Mn3Ni2O8 (R-3m, rhombohedral), temperature: 300 by Boltzmann equation in the hybrid HSE06 (remark: without scattering by spins) -> orientation-averaged phonon thermal conductivity at room temperature calculated with the HSE06 hybrid functional 16.76 W/(m K), HSE06-BTE phonon thermal conductivity at room temperature, minimised over all directions 7.89 W/(m K), κL,max/κL,min at room temperature (HSE06, BTE) 2.69
Al6CuRu5 (P-3m1, trigonal) by r2SCAN -> shear modulus μ 112 GPa, modulus of elasticity 285 GPa
IrLaAs (I41md, tetragonal) by r2SCAN -> magnetic moment per atom 0.0 μB/atom
ordered AlSb0.5As0.5 (I-42d, tetragonal) by HSEsol -> theoretical Eg 1.7 eV